Simulation summary

Crystal  System  Theory  Remark  Result
amorphous HfO2 between Ti3AlC(001) electrodes  O atom (bonded to 2 Hf at 1.91 to 1.99 Å with an angle of 122°; 2.2 Å from the defect's centre; 2.3 Å into the amorphous HfO2 from the electrode's outer plane) at a Ti vacancy (in the electrode's outer plane) in a stack  r2SCAN ΔSCF  atoms' shifts narrowly missed their lab check; one small model of the interface; the stack's own moments are left out  XPS binding-energy shift of O 1s from the same atom's defect-free value -0.41 eV
hydroxyl-terminated hexagonal La₂O₃(0001) with a surface OH density of 10.0 nm⁻²  surface O atom (bonded to 2 H and 2 La; donating 2 H bonds to O; 0.3 Å above the adsorbate-free surface's top heavy atom) beside reacted HCl (split into Cl (on La) and H (on O)), 0.83 nm⁻² coverage  PBEsol ΔSCF on r2SCAN+rVV10 geometries  its lab check passed, but had no case like this; one of several forms of this termination; the surface is metastable, as it has a lower form; the substrate's O line converged slowly; other products may be lower; a little less sure, as it converged slowly  O 1s BE shift from the substrate signal 3.72 eV
a-InGaO (In:Ga = 1:5)  O atom (of a hydroxyl; neighbours Ga at 1.88 Å (which has 5 O), Ga at 1.88 Å (4 O); H at 0.971 Å; 0.97 Å from the defect) at interstitial H (charge +1; as a hydroxyl; nearest metals Ga at 2.4 Å, Ga at 2.5 Å, Ga at 2.7 Å, Ga at 2.7 Å and In at 3.5 Å)  r2SCAN ΔSCF  a learned potential made the glass; includes a lasting rearrangement of the glass; without the cell's charged background, about 0.2 eV higher per unit of positive charge  O 1s core-level binding energy shift relative to the O average in the defect-free film 1.98 eV
Ta₂O₅ (amorphous, 4.7 surface OH per nm²)  O atom (bonded to Mo, and to Ta of the surface) of intact adsorbed MoO2Cl2, 0.79 nm⁻² coverage  PBEsol ΔSCF on r2SCAN+rVV10 geometries  not checked against measurements; one small patch, and a learned potential made the glass; the surface is metastable, as it has a lower form  O 1s binding energy shift relative to O bonded to Mo in gas-phase MoO₂Cl₂ -2.76 eV
amorphous Ga-Zn oxide (Ga:Zn = 1:5)  O atom (of a hydroxyl; neighbours Zn at 2.06 Å (which has 4 O), Zn at 2.14 Å (5 O), Ga at 2.15 Å (5 O); H at 0.970 Å; 0.97 Å from the defect) at interstitial H (charge +1; as a hydroxyl; nearest metals Zn at 2.5 Å, Zn at 2.5 Å, Ga at 2.7 Å, Zn at 2.9 Å and Zn at 3.3 Å)  HSE06 ΔSCF on r2SCAN geometries  a learned potential made the glass; without the cell's charged background, about 0.2 eV higher per unit of positive charge  O 1s core-level binding energy shift relative to the O average in the defect-free film 2.33 eV
amorphous multicomponent oxide with In, Ga and Zn cations in a mole ratio of 3:1:1  random atom, pristine structure  LAK ΔSCF on r2SCAN geometries  not checked against measurements; a learned potential made the glass  mean core-level binding-energy shift ΔEB of O 1s (5 sites bonded to 2 In and 2 Zn, zero at the O average of the defect-free film) -0.37 eV; average O 1s binding energy shift of the 9 O atoms coordinated by 3 In, with respect to the O average in the defect-free film -0.37 eV; mean core-level binding-energy shift ΔEB of O 1s (9 sites bonded to 3 In and 1 Ga, zero at the O average of the defect-free film) 0.30 eV; mean core-level binding-energy shift ΔEB of O 1s (5 sites bonded to 3 In and 1 Zn, zero at the O average of the defect-free film) -0.09 eV; average O 1s binding energy shift of the 6 O atoms coordinated by 4 In, with respect to the O average in the defect-free film 0.01 eV; Zn 2p XPS binding-energy shift from the element's mean in the defect-free film (16-site average) 0.11 eV
a-Al₂O₃/a-SiO₂ stack  O atom (bonded to 1 Si at 1.63 Å and 2 Al at 1.84 to 2.15 Å; 2.7 Å from the defect's centre; 0.3 Å into the amorphous SiO2 from the interface) at an O vacancy with added 2 H (charge 0; 1.3 Å into the amorphous Al2O3 from the interface) in a stack  PBEsol ΔSCF on HSE06 geometries  atoms' shifts narrowly missed their lab check; one small model of the interface; includes this model's interface dipole  ΔEB(O 1s) referenced to the average line position inside the a-Al₂O₃ layer without the defect 0.02 eV; O 1s initial-state shift with respect to the average binding energy in the interior of the amorphous Al₂O₃ without the defect -0.03 eV; O 1s final-state shift, referenced to the mean peak position in the interior of the pristine amorphous Al₂O₃ 0.05 eV
a-HfO₂/a-InGaZnO₄ stack  O atom (bonded to 1 H at 0.96 Å, 1 In at 2.23 Å and 2 Hf at 2.42 to 2.43 Å; bonded to the added H; 0.6 Å into the amorphous InGaZnO4 from the interface) at interstitial H (charge +1; 1.0 Å into the amorphous InGaZnO4 from the interface) in a stack  r2SCAN ΔSCF on HSE06 geometries  atoms' shifts narrowly missed their lab check; one small model of the interface  ΔEB(O 1s) referenced to the average line position inside the a-InGaZnO₄ layer without the defect 0.97 eV
amorphous In-Zn oxide (In:Zn = 2:1)  O atom (neighbours Zn at 1.97 Å (which has 4 O), Zn at 2.02 Å (5 O), In at 2.13 Å (6 O), In at 2.17 Å (6 O)), defect-free, quenched sample 5  LAK ΔSCF on r2SCAN geometries  not checked against measurements; a learned potential made the glass  O 1s core-level binding energy shift relative to the O average in the defect-free film 0.21 eV
amorphous multicomponent oxide with In, Ga and Zn cations in a mole ratio of 3:2:1  O atom (neighbours Ga at 1.81 Å (which has 4 O), Zn at 2.00 Å (4 O), In at 2.08 Å (5 O); 2.46 Å from the defect) at an O vacancy (charge +2; the missing O was bonded to 1 In, 1 Ga and 1 Zn; nearest metals In at 2.2 Å, Ga at 2.5 Å, Zn at 2.7 Å, Zn at 2.7 Å and In at 3.5 Å)  r2SCAN ΔSCF  not checked against measurements; a learned potential made the glass; without the cell's charged background, about 0.2 eV higher per unit of positive charge  O 1s core-level binding energy shift relative to the O average in the defect-free film 0.42 eV
a-InZnO (In:Zn = 1:5)  O atom (neighbours Zn at 1.91 Å (which has 2 O), Zn at 2.00 Å (4 O), Zn at 2.09 Å (4 O), In at 2.24 Å (6 O); 2.84 Å from the defect) at an O vacancy (charge 0; the missing O was bonded to 1 In and 3 Zn; nearest metals Zn at 1.3 Å, Zn at 1.5 Å, Zn at 2.1 Å, In at 2.6 Å and In at 3.4 Å)  r2SCAN ΔSCF  not checked against measurements; a learned potential made the glass; includes a lasting rearrangement of the glass  O 1s core-level binding energy shift relative to the O average in the defect-free film 0.19 eV
amorphous multicomponent oxide with In, Ga and Zn cations in a mole ratio of 2:1:2  O atom (neighbours Ga at 1.82 Å (which has 4 O), Zn at 2.02 Å (3 O), In at 2.31 Å (6 O), In at 2.42 Å (6 O); 3.15 Å from the defect) at an O vacancy holding one H (charge +1; as H on metal; the missing O was bonded to 3 In and 1 Zn; nearest metals In at 1.8 Å, Zn at 2.0 Å, In at 2.2 Å, Ga at 3.5 Å and Zn at 3.7 Å)  r2SCAN ΔSCF  not checked against measurements; a learned potential made the glass; includes a lasting rearrangement of the glass; without the cell's charged background, about 0.2 eV higher per unit of positive charge  O 1s core-level binding energy shift relative to the O average in the defect-free film 0.25 eV
hydroxylated β-Ga2O3(010), with 5.8 terminal OH and 5.8 bridging OH per nm²  O atom (bonded to O and Ga of the surface; accepting an H bond from O) of reacted atomic O (turned into HO2 (with OH from the slab, on Ga)), coverage 0.73 per nm²  PBEsol ΔSCF on r2SCAN+rVV10 geometries  not checked against measurements; other products may be lower; less sure, as electrons probably drifted into a level that the hole pulls down  XPS chemical shift of O 1s vs. O bonded to 2 H in H₂O(g) -2.46 eV
amorphous multicomponent oxide with In, Ga and Zn cations in a mole ratio of 1:3:6  O atom (neighbours Zn at 1.95 Å (which has 4 O), Zn at 1.99 Å (4 O), Zn at 2.01 Å (4 O), Zn at 2.11 Å (4 O)), no defects, quench #6  HSE06 ΔSCF on r2SCAN geometries  not checked against measurements; a learned potential made the glass  O 1s core-level binding energy shift relative to the O average in the defect-free film -0.10 eV
a-InGaO (In:Ga = 1:1)  O atom (of a hydroxyl; neighbours Ga at 2.06 Å (which has 5 O), In at 2.24 Å (4 O), In at 2.30 Å (5 O); H at 0.977 Å; 0.98 Å from the defect) at interstitial H (charge -1; as a hydroxyl; nearest metals Ga at 2.6 Å, In at 2.7 Å, In at 2.9 Å, In at 2.9 Å and Ga at 2.9 Å)  HSE06 ΔSCF on r2SCAN geometries  a learned potential made the glass; metals trap two of the electrons, and in HSE06 such forms are almost never as stable as charge +1; without the cell's charged background, about 0.2 eV higher per unit of positive charge  O 1s core-level binding energy shift relative to the O average in the defect-free film 1.20 eV
a-Al₂O₃/a-InGaZn₄O₇ stack  O atom (bonded to 1 H at 0.97 Å, 2 Al at 1.90 to 1.92 Å and 1 Zn at 2.22 Å; bonded to the added H; 0.4 Å into the amorphous Al2O3 from the interface) at N on O's site with added H (charge +5; spin moment 1 μB; 1.1 Å into the amorphous InGaZn4O7 from the interface) in a stack  HSE06 ΔSCF  atoms' shifts narrowly missed their lab check; one small model of the interface; the mean of any spin-split line; includes a wider rearrangement of the stack; atoms move off their sites  XPS binding-energy shift of O 1s from the same atom's defect-free value 2.79 eV